Calculated properties

Within LAK on r²SCAN geometries, N-doped SiGe (F-43m, 7.3×10²⁰ cm⁻³, 3.12% of Si sites substituted) (atomically ordered alloy, neutral dopants on a regular lattice, r2SCAN cell of the dopant-free crystal, SOC off) (remark: not checked against measurements) is found to have an energy shift of the top of the valence band on doping, with the cores of the host atoms lined up of -0.051 eV, a spectral weight retained by the valence band edge of 94 %, a nitrogen character of the valence band edge of 1.8 %, a host-core-aligned shift of the conduction band minimum (CBM) with doping of 0.023 eV, a conduction-band-edge spectral weight after doping of 62 % and a projection of the CBM state onto N of 3.1 %.
Within DFT-r2SCAN, Al-doped 3C-SiC (F-43m, 7.6×10²⁰ cm⁻³, 1.56% of Si sites substituted) (non-SOC calculation, ordered array of neutral impurities, host at its undoped r2SCAN lattice constants) (remark: not checked against measurements) is found to have an energy shift of the top of the valence band on doping, with the cores of the host atoms lined up of 0.070 eV, a spectral weight retained by the valence band edge of 90 %, an aluminum character of the valence band edge of 1.8 %, a host-core-aligned shift of the conduction band minimum (CBM) with doping of 0.040 eV, a conduction-band-edge spectral weight after doping of 100 % and a projection of the CBM state onto Al of 0.7 %.
Be-doped InP (F-43m, 6.1×10²⁰ cm⁻³, 3.12% of In sites substituted) (periodic doping, neutral charge state, lattice vectors held at pristine r2SCAN+rVV10 values, SOC off) was studied in HSE06 on r²SCAN geometries (remark: not checked against measurements), where its energy shift of the top of the valence band on doping, with the cores of the host atoms lined up equals 0.058 eV, its spectral weight retained by the valence band edge equals 98 %, its beryllium character of the valence band edge equals 0.3 %, its host-core-aligned shift of the conduction band minimum (CBM) with doping equals 0.047 eV, its conduction-band-edge spectral weight after doping equals 100 % and its projection of the CBM state onto Be equals 0.7 %.
Within DFT-r2SCAN, SnO₂ (P42/mnm) with a substitutional tantalum concentration of 1.7×10²¹ cm⁻³ (6.25% of the tin positions) (non-SOC calculation, ordered array of neutral impurities, host at its undoped r2SCAN lattice constants) (remark: not checked against measurements) is found to have an energy shift of the top of the valence band on doping, with the cores of the host atoms lined up of -0.061 eV, a spectral weight retained by the valence band edge of 99 %, a tantalum character of the valence band edge of 0.0 %, a host-core-aligned shift of the conduction band minimum (CBM) with doping of 0.116 eV, a conduction-band-edge spectral weight after doping of 95 % and a projection of the CBM state onto Ta of 1.9 %.
GaAs (F-43m) with Si on 3.12% of the As sites (6.9×10²⁰ cm⁻³) (periodic array of neutral dopants, at the undoped r2SCAN lattice, no spin-orbit coupling) was studied in LAK on r²SCAN geometries (remark: not checked against measurements), where its energy shift of the top of the valence band on doping, with the cores of the host atoms lined up equals 0.105 eV, its spectral weight retained by the valence band edge equals 96 %, its silicon character of the valence band edge equals 3.7 %, its host-core-aligned shift of the conduction band minimum (CBM) with doping equals 0.076 eV, its conduction-band-edge spectral weight after doping equals 92 % and its projection of the CBM state onto Si equals 0.4 %.
Within TASK on r²SCAN+rVV10 geometries, 2H-WSe2 (P63/mmc) with As on 6.25% of the Se sites (2.0×10²¹ cm⁻³) (bulk layered crystal, periodic array of neutral dopants, at the undoped r2SCAN+rVV10 lattice, no spin-orbit coupling) (remark: not checked against measurements) is found to have an energy shift of the top of the valence band on doping, with the cores of the host atoms lined up of 0.240 eV, a spectral weight retained by the valence band edge of 88 %, an arsenic character of the valence band edge of 8.1 %, a host-core-aligned shift of the conduction band minimum (CBM) with doping of 0.061 eV, a conduction-band-edge spectral weight after doping of 95 % and a projection of the CBM state onto As of 0.5 %.
Within TASK on r²SCAN geometries, Si3Ge (P-4m2) with P on 2.08% of the Si sites (7.5×10²⁰ cm⁻³) (ordered alloy, periodic array of neutral dopants, site beside 4 Si, at the undoped r2SCAN lattice, site symmetry -42m, no spin-orbit coupling) (remark: not checked against measurements; another form is close in energy, and other methods may prefer it) is found to have an energy shift of the top of the valence band on doping, with the cores of the host atoms lined up of -0.062 eV, a spectral weight retained by the valence band edge of 99 %, a phosphorus character of the valence band edge of 1.4 %, a host-core-aligned shift of the conduction band minimum (CBM) with doping of -0.049 eV, a conduction-band-edge spectral weight after doping of 100 % and a projection of the CBM state onto P of 1.2 %.
Within DFT-r2SCAN, Mg-doped GaAs (F-43m, 8.1×10²⁰ cm⁻³, 3.7% of Ga sites substituted) (non-SOC calculation, ordered array of neutral impurities, host at its undoped r2SCAN lattice constants) (remark: not checked against measurements) is found to have an energy shift of the top of the valence band on doping, with the cores of the host atoms lined up of 0.068 eV, a spectral weight retained by the valence band edge of 96 %, a magnesium character of the valence band edge of 0.6 %, a host-core-aligned shift of the conduction band minimum (CBM) with doping of 0.070 eV, a conduction-band-edge spectral weight after doping of 93 % and a projection of the CBM state onto Mg of 0.1 %.
Bi-doped SiGe (F-43m, 3.7×10²⁰ cm⁻³, 1.56% of Si sites substituted) (atomically ordered alloy, neutral dopants on a regular lattice, r2SCAN cell of the dopant-free crystal, SOC off) was studied in LAK on r²SCAN geometries (remark: not checked against measurements), where its energy shift of the top of the valence band on doping, with the cores of the host atoms lined up equals -0.010 eV, its spectral weight retained by the valence band edge equals 99 %, its bismuth character of the valence band edge equals 1.5 %, its host-core-aligned shift of the conduction band minimum (CBM) with doping equals -0.047 eV, its conduction-band-edge spectral weight after doping equals 89 % and its projection of the CBM state onto Bi equals 4.2 %.
Within DFT-r2SCAN, Bi-substituted 3C-SiC (F-43m) at a doping level of 1.5×10²¹ atoms/cm³ (3.12% of Si lattice positions) (non-SOC calculation, ordered array of neutral impurities, host at its undoped r2SCAN lattice constants) (remark: not checked against measurements) is found to have an energy shift of the top of the valence band on doping, with the cores of the host atoms lined up of -0.059 eV, a spectral weight retained by the valence band edge of 96 %, a bismuth character of the valence band edge of 1.7 %, a host-core-aligned shift of the conduction band minimum (CBM) with doping of -0.038 eV, a conduction-band-edge spectral weight after doping of 97 % and a projection of the CBM state onto Bi of 5.2 %.
Within DFT-r2SCAN, cubic In₂O₃ (Ia-3) doped with 1.9×10²¹ cm⁻³ Ta (6.25% of the In sites) (periodically repeated neutral dopants, site with 6 O neighbors and point symmetry 2, r2SCAN lattice constants of the pristine host, no SOC) (remark: not checked against measurements; another form is close in energy, and other methods may prefer it; its carriers just fill a band of the ordered array, and might be free in a random alloy) is found to have an energy shift of the top of the valence band on doping, with the cores of the host atoms lined up of -0.184 eV, a spectral weight retained by the valence band edge of 84 %, a tantalum character of the valence band edge of 0.2 %, a host-core-aligned shift of the conduction band minimum (CBM) with doping of -0.014 eV, a conduction-band-edge spectral weight after doping of 98 % and a projection of the CBM state onto Ta of 1.4 %.
Within TASK on r²SCAN geometries, Ge-substituted β-Ga₂O₃ (C2/m, Ge on Ga sites, Ge/(Ge+Ga) = 8.33 at.%, 3.2×10²¹ cm⁻³) (neutral dopant in a periodic supercell, site coordinated by 4 O, undoped r2SCAN lattice parameters, C_s site symmetry, without SOC) (remark: not checked against measurements; another form is close in energy, and other methods may prefer it) is found to have an energy shift of the top of the valence band on doping, with the cores of the host atoms lined up of -0.092 eV, a spectral weight retained by the valence band edge of 96 %, a germanium character of the valence band edge of 0.2 %, a host-core-aligned shift of the conduction band minimum (CBM) with doping of -0.493 eV, a conduction-band-edge spectral weight after doping of 91 % and a projection of the CBM state onto Ge of 13 %.
Within TASK on r²SCAN geometries, heavily Y-doped In₂O₃ (Ia-3) with 3.12% substitution on the In sublattice (9.5×10²⁰ cm⁻³) (periodically repeated neutral dopants, site with 6 O neighbors and point symmetry 2, r2SCAN lattice constants of the pristine host, no SOC) (remark: not checked against measurements; another form is close in energy, and other methods may prefer it) is found to have an energy shift of the top of the valence band on doping, with the cores of the host atoms lined up of -0.016 eV, a spectral weight retained by the valence band edge of 97 %, an yttrium character of the valence band edge of 0.1 %, a host-core-aligned shift of the conduction band minimum (CBM) with doping of 0.097 eV, a conduction-band-edge spectral weight after doping of 96 % and a projection of the CBM state onto Y of 0.6 %.
Within DFT-r2SCAN, InAs (F-43m) with Mg on 3.7% of the In sites (6.6×10²⁰ cm⁻³) (periodic array of neutral dopants, at the undoped r2SCAN+rVV10 lattice, no spin-orbit coupling) (remark: not checked against measurements) is found to have an energy shift of the top of the valence band on doping, with the cores of the host atoms lined up of 0.030 eV, a spectral weight retained by the valence band edge of 99 %, a magnesium character of the valence band edge of 0.3 %, a host-core-aligned shift of the conduction band minimum (CBM) with doping of 0.106 eV, a conduction-band-edge spectral weight after doping of 97 % and a projection of the CBM state onto Mg of 0.4 %.
Se-doped InP (F-43m, 7.3×10²⁰ cm⁻³, 3.7% of P sites substituted) (periodic doping, neutral charge state, lattice vectors held at pristine r2SCAN+rVV10 values, SOC off) was studied in DFT-r2SCAN (remark: not checked against measurements), where its energy shift of the top of the valence band on doping, with the cores of the host atoms lined up equals -0.062 eV, its spectral weight retained by the valence band edge equals 98 %, its selenium character of the valence band edge equals 1.6 %, its host-core-aligned shift of the conduction band minimum (CBM) with doping equals -0.099 eV, its conduction-band-edge spectral weight after doping equals 97 % and its projection of the CBM state onto Se equals 2.1 %.
Within DFT-r2SCAN, In2O3 (Ia-3) with Ti on 3.12% of the In sites (9.5×10²⁰ cm⁻³) (periodic array of neutral dopants, site beside 6 O, at the undoped r2SCAN lattice, site symmetry 2, no spin-orbit coupling) (remark: not checked against measurements; another form is close in energy, and other methods may prefer it) is found to have an energy shift of the top of the valence band on doping, with the cores of the host atoms lined up of -0.032 eV, a spectral weight retained by the valence band edge of 92 %, a titanium character of the valence band edge of 0.1 %, a host-core-aligned shift of the conduction band minimum (CBM) with doping of 0.043 eV, a conduction-band-edge spectral weight after doping of 98 % and a projection of the CBM state onto Ti of 0.5 %.
2H-MoS2 (P63/mmc) with V on 4.17% of the Mo sites (7.7×10²⁰ cm⁻³) (bulk layered crystal, periodic array of neutral dopants, at the undoped r2SCAN+rVV10 lattice, no spin-orbit coupling) was studied in LAK on r²SCAN+rVV10 geometries (remark: not checked against measurements), where its energy shift of the top of the valence band on doping, with the cores of the host atoms lined up equals 0.093 eV, its spectral weight retained by the valence band edge equals 96 %, its vanadium character of the valence band edge equals 5.5 %, its host-core-aligned shift of the conduction band minimum (CBM) with doping equals 0.040 eV, its conduction-band-edge spectral weight after doping equals 98 % and its projection of the CBM state onto V equals 0.9 %.
Within LAK on r²SCAN geometries, SnO₂ (P42/mnm) with a substitutional arsenic concentration of 1.1×10²¹ cm⁻³ (4.17% of the tin positions) (non-SOC calculation, ordered array of neutral impurities, host at its undoped r2SCAN lattice constants) (remark: not checked against measurements) is found to have an energy shift of the top of the valence band on doping, with the cores of the host atoms lined up of 0.007 eV, a spectral weight retained by the valence band edge of 99 %, an arsenic character of the valence band edge of 0.0 %, a host-core-aligned shift of the conduction band minimum (CBM) with doping of -0.348 eV, a conduction-band-edge spectral weight after doping of 90 % and a projection of the CBM state onto As of 7.0 %.
4H-SiC (space group P6₃mc) in which P replaces 6.25% of the C atoms (3.0×10²¹ cm⁻³) (neutral dopant in a periodic supercell, hexagonal site with 4 Si neighbors, undoped r2SCAN lattice parameters, 3m site symmetry, without SOC) was studied in TASK on r²SCAN geometries (remark: not checked against measurements; another form is close in energy, and other methods may prefer it; its carriers are neither clearly free nor bound), where its energy shift of the top of the valence band on doping, with the cores of the host atoms lined up equals 0.347 eV, its spectral weight retained by the valence band edge equals 64 % and its phosphorus character of the valence band edge equals 27 %.
InP (F-43m) with S on 3.7% of the P sites (7.3×10²⁰ cm⁻³) (periodic array of neutral dopants, at the undoped r2SCAN+rVV10 lattice, no spin-orbit coupling) was studied in LAK on r²SCAN geometries (remark: not checked against measurements), where its energy shift of the top of the valence band on doping, with the cores of the host atoms lined up equals -0.065 eV, its spectral weight retained by the valence band edge equals 97 %, its sulfur character of the valence band edge equals 1.1 %, its host-core-aligned shift of the conduction band minimum (CBM) with doping equals -0.164 eV, its conduction-band-edge spectral weight after doping equals 89 % and its projection of the CBM state onto S equals 3.8 %.
Within DFT-r2SCAN, Be-doped InAs (F-43m, 2.8×10²⁰ cm⁻³, 1.56% of In sites substituted) (periodic doping, neutral charge state, lattice vectors held at pristine r2SCAN+rVV10 values, SOC off) (remark: not checked against measurements) is found to have an energy shift of the top of the valence band on doping, with the cores of the host atoms lined up of 0.016 eV, a spectral weight retained by the valence band edge of 99 %, a beryllium character of the valence band edge of 0.2 %, a host-core-aligned shift of the conduction band minimum (CBM) with doping of 0.035 eV, a conduction-band-edge spectral weight after doping of 100 % and a projection of the CBM state onto Be of 0.5 %.
Within TASK on r²SCAN geometries, β-Ga₂O₃ (C2/m) containing Zr_Ga defects at 6.3×10²⁰ cm⁻³ (1.67% of all Ga sites) (periodically repeated neutral dopants, site with 6 O neighbors, r2SCAN lattice constants of the pristine host, no SOC) (remark: not checked against measurements) is found to have an energy shift of the top of the valence band on doping, with the cores of the host atoms lined up of -0.028 eV, a spectral weight retained by the valence band edge of 97 %, a zirconium character of the valence band edge of 0.0 %, a host-core-aligned shift of the conduction band minimum (CBM) with doping of 0.008 eV, a conduction-band-edge spectral weight after doping of 98 % and a projection of the CBM state onto Zr of 0.3 %.
Within r²SCAN on r²SCAN+rVV10 geometries, 2H-phase WSe₂ (P63/mmc) with 2% Nb-for-W substitution (dopant concentration 3.2×10²⁰ cm⁻³) (bulk layered structure, periodically repeated neutral impurities, r2SCAN+rVV10 lattice of the pure host, spin-orbit coupling not included) (remark: not checked against measurements) is found to have an energy shift of the top of the valence band on doping, with the cores of the host atoms lined up of 0.040 eV, a spectral weight retained by the valence band edge of 97 %, a niobium character of the valence band edge of 2.7 %, a host-core-aligned shift of the conduction band minimum (CBM) with doping of 0.017 eV, a conduction-band-edge spectral weight after doping of 99 % and a projection of the CBM state onto Nb of 0.5 %.
Within LAK on r²SCAN+rVV10 geometries, 2H-WSe2 (P63/mmc) with P on 6.25% of the Se sites (2.0×10²¹ cm⁻³) (bulk layered crystal, periodic array of neutral dopants, at the undoped r2SCAN+rVV10 lattice, no spin-orbit coupling) (remark: not checked against measurements) is found to have an energy shift of the top of the valence band on doping, with the cores of the host atoms lined up of 0.352 eV, a spectral weight retained by the valence band edge of 78 %, a phosphorus character of the valence band edge of 13 %, a host-core-aligned shift of the conduction band minimum (CBM) with doping of 0.076 eV, a conduction-band-edge spectral weight after doping of 95 % and a projection of the CBM state onto P of 0.8 %.